{"compound": "m-hafnium oxide", "system": "interstitial tantalum, total spin moment of 0 μB in the +5 charge state and 1 μB in the +4 charge state", "method": "HSE06", "remark": "the same atoms are lower as another defect; an unsure charge correction", "mass-weighted displacement ΔQ between the charge states (+5/+4) [amu^½ Å]": 2.12, "largest displacement of an atom between the charge states (+5/+4) [Å]": 0.10}
{"compound": "β-Si3N4", "space_group": "P63/m", "system": "Ge on Si's site next to a vacancy of N, on the N site with 3 Si neighbours at a mean 1.73 Å, net spin 1 μB at charge 0 and 0 μB at charge -1, in a metastable form at charge -1", "method": "DD-r2SCAN", "mass-weighted displacement ΔQ between the charge states (0/-1) [amu^½ Å]": 2.68, "largest displacement of an atom between the charge states (0/-1) [Å]": 0.26}